DFT results

With r2SCAN meta-GGA, we obtain for the (001) face of HfYN2 (P4/mmm, tetragonal) a γ_surf of 1.27 J m-2.

Calculations on the (112) face of PbAl3CdAs5 (P1, triclinic) with r2SCAN meta-GGA yield a γ_surf of 0.70 J m-2.

Calculations on the (0001) surface of LiNdSe2 (R-3m) with r2SCAN+rVV10 yield a γ_surf of 0.39 J m-2.

Calculations on the (10-14) surface of O3-NaScO2 (R-3m) with r2SCAN meta-GGA yield a γ_surf of 0.88 J m-2.